First-principles data

* Hf2FeAs2 (P63/mmc): r2SCAN meta-GGA sizes of spin moments (with spin-orbit coupling, Fe) 1.53 μB
* TaNb$_{2}$Te$_{2}$Se$_{4}$ (P3m1, trigonal): r²SCAN+rVV10 sizes of spin moments (with spin-orbit coupling, Ta) 0.03 μB, sizes of spin moments (with spin-orbit coupling, Nb) 0.52 μB
* NiTa2Te2O10 (P-1): r²SCAN+U sizes of spin moments (with spin-orbit coupling, Ni) 1.72 μB
* TiIr$_{5}$Ga$_{4}$ (P4/mmm, tetragonal): r2SCAN meta-GGA sizes of spin moments (with spin-orbit coupling, Ir) 0.09 μB
* LiNpSb$_{2}$O$_{8}$ (Cmmm, orthorhombic): r2SCAN meta-GGA sizes of spin moments (with spin-orbit coupling, Np) 1.67 μB, net spin moment (with spin-orbit coupling) 1.90 μB per formula unit
* Eu$_{2}$BiVO$_{6}$ (Cmc2$_{1}$, orthorhombic): r2SCAN meta-GGA sizes of spin moments (with spin-orbit coupling, Eu) 6.50 μB, sizes of spin moments (with spin-orbit coupling, V) 0.37 μB, net spin moment (with spin-orbit coupling) 13.95 μB per formula unit
* Na$_{2}$AcPuSe$_{4}$ (P2/m, monoclinic): r²SCAN+rVV10 sizes of spin moments (with spin-orbit coupling, Pu) 4.67 μB, net spin moment (with spin-orbit coupling) 4.86 μB per formula unit
* Ce2PtSi2 (C2/m): r2SCAN meta-GGA sizes of spin moments (with spin-orbit coupling, Ce) 0.92 μB, net spin moment (with spin-orbit coupling) 2.13 μB per formula unit
* Cm4Rh3Cu (Pmm2): r2SCAN meta-GGA sizes of spin moments (with spin-orbit coupling, Cm) 6.60 μB
* RaCuTe$_{2}$O$_{7}$ (Ama2, orthorhombic): r2SCAN meta-GGA sizes of spin moments (with spin-orbit coupling, Cu) 0.67 μB
* NbFeIr (Imma, orthorhombic): r2SCAN meta-GGA sizes of spin moments (with spin-orbit coupling, Nb) 0.31 μB, sizes of spin moments (with spin-orbit coupling, Fe) 2.67 μB, net spin moment (with spin-orbit coupling) 2.30 μB per formula unit
* FePd$_{5}$Pt$_{2}$ (Pbam, orthorhombic): r2SCAN meta-GGA sizes of spin moments (with spin-orbit coupling, Fe) 3.56 μB, sizes of spin moments (with spin-orbit coupling, Pd) 0.26 μB, sizes of spin moments (with spin-orbit coupling, Pt) 0.33 μB, net spin moment (with spin-orbit coupling) 5.32 μB per formula unit